| formula | space group | case | functional | remark | result |
|---|---|---|---|---|---|
| CsBe2I5 | C2 | Te substituting for I (site 1 of 3), 1 in 20 | WC | doubtful: it includes the strain energy of another functional's geometry | ΔE_sub 2.12 eV |
| Ta2Ca2O7 | Fd-3m, cubic | Ta-site Pt, 1-in-8 replacement | HSE06 | doubtful: it includes the strain energy of another functional's geometry | ΔE_sub 10.29 eV |
| Al2Sr3As4 | C2/c, monoclinic | Al-site Cd, 1-in-8 replacement | r2SCAN | - | a 13.62 Å; cell length b 10.54 Å; c-axis length 6.825 Å; average distance from the impurity site to the 4 nearest atoms 2.670 Å; relative change in volume per atom 0.836 % |
| Cu3Co2 | C2/m, monoclinic | - | r2SCAN | - | mean density of states in a window of roughly ±0.4 eV centred on EF 0.702 states/eV per atom; near-EF spin polarization -59.41 %; largest atomic spin magnetic moment 1.865 μB |
| Hg3SSe2 | Cc | - | PET-OMAD-S (machine-learned potential) | - | ΔEf -0.19 eV/atom |
| Zn4Ag4Au5 (110) | I4/m, tetragonal | film thickness 14.2 Å | PBEsol | - | work function Φ 4.13 eV |
| IrV2Ti | Ama2, orthorhombic | - | HSE06 | - | mean density of states in a window of roughly ±0.2 eV centred on EF 0.555 states/eV per atom |
| Al4Co2Ru3Nb | P4mm, tetragonal | - | HSE06 | - | mean density of states in a window of roughly ±0.4 eV centred on EF 0.324 states/eV per atom |
| K2MnF6 | Fm-3m | Cs substituting for K, 1 in 8 | r2SCAN | - | a 8.248 Å; average distance from the impurity site to the 12 nearest atoms 3.041 Å; relative change in volume per atom 4.888 % |
| CdZnPd2Pt2Sc2 | P-4m2, tetragonal | - | PBEsol | - | mean density of states in a window of roughly ±0.4 eV centred on EF 0.407 states/eV per atom |
| IrSc6Sb2 (10-10) | P-62m, hexagonal | film thickness 19.8 Å | HSE06 | - | calculated energy band gap 0.00 eV |
| NiO2 | R-3m | sheet, 2 layers | LDA | - | directional harmonic mean hole mass ⟨1/mh*⟩⁻¹ 3.715 m_0 |
| Zn3Hg2Se4Te | R3m, rhombohedral | - | Stillinger-Weber (force field) | - | elastic constant C44 21.15 GPa; VRH Poisson's ratio 0.325; longitudinal sound velocity vl (polycrystalline) 3.820 km s⁻¹; shear sound speed (polycrystalline) 1.944 km s⁻¹; Debye characteristic temperature from elastic data 219.1 K |
| BaTa2O6 | C2/m | (110) surface, 14.3 Å film | r2SCAN+D3(BJ)-ATM | - | conduction band minimum below the vacuum level 2.18 eV |
| Y2GeMoO8 | I-4, tetragonal | Y-site La (site 2 of 2), doped with 10% lanthanum | optB88-vdW | - | calculated widest gap in the density of states around EF 2.486 eV; calculated occupied-unoccupied gap 2.486 eV |
| TiMnCoPt | F-43m | - | PBEsol+DMFT | - | largest screened d-shell local moment in the paramagnetic phase 3.670 μB; instantaneous d-shell moment (maximum over sites) 3.800 μB |
| Fe2Mn2ScLuC4 | C2, monoclinic | - | AM05 | - | calculated energy band gap 0.00 eV |
| Al2La8Ge | C2/m, monoclinic | - | rev-vdW-DF2 | - | calculated energy band gap 0.00 eV |
| Ga4AuIr3Sr2 | C222, orthorhombic | - | HSE06 | - | mean density of states in a window of roughly ±0.4 eV centred on EF 0.382 states/eV per atom |
| Ga2HfY2 | - | film, in (100) orientation,, ~14 Å thick, indexed on the ordered crystal's axes | HSE06 | - | calculated energy band gap 0.00 eV |
| GaPOS3 | P1, triclinic | neutral O vacancy defect, 36-atom cell, μi = μi(pure element) | r2SCAN | - | formation energy 3.82 eV |
| Al6PtSr | P4/mmm, tetragonal | Pt-site Pd, 1-in-4 replacement | PBEsol | - | ΔE_sub 0.72 eV |
| MoTa2 (100) | C2/m, monoclinic | film thickness 8.0 Å | N12 | - | mean density of states in a window of roughly ±0.2 eV centred on EF 1.128 states/eV per atom |
| Zn3MgSeTe3 | Cm, monoclinic | neutral Mg interstitial, 32-atom cell, μi = μi(pure element) | r2SCAN+D3(BJ)-ATM+SOC | doubtful: it includes the strain energy of another functional's geometry | formation energy 0.41 eV |
| PtCoFe6 | Pmmm, orthorhombic | Co-site Ru, 1-in-4 replacement | r2SCAN | - | a 2.896 Å; cell length b 4.150 Å; c-axis length 8.254 Å; average distance from the impurity site to the 8 nearest atoms 2.521 Å; relative change in volume per atom 1.034 % |
| TaTlRa2O6 | Fm-3m, cubic | - | PBEsol | - | mean atomic volume 15.2 Å3/atom |
| Ga3Zn8Sr3 | C2/m, monoclinic | - | HSE06 | - | mean density of states in a window of roughly ±0.4 eV centred on EF 0.342 states/eV per atom |
| In4CuMg | I4/mcm, tetragonal | Cu-site Ag, 1-in-4 replacement | r2SCAN | - | ΔE_sub -0.15 eV |
| GaCdSbSe (11-20) | R3m, rhombohedral | film thickness 15.1 Å | PBEsol | - | IP 4.95 eV |
| GaSF | P3m1, trigonal | freestanding sheet, 2-layer | rVV10 | doubtful | IP 4.08 eV |
| 2H-AlCuO2 (10-10) | P63/mmc, hexagonal | film thickness 9.9 Å | r2SCAN | - | calculated Eg^dir 2.378 eV |
| Pt3SnZrSe10 | P3m1, trigonal | Se-site Br (site 7 of 10), 1-in-30 replacement | rVV10 | - | mean density of states in a window of roughly ±0.4 eV centred on EF 0.274 states/eV per atom |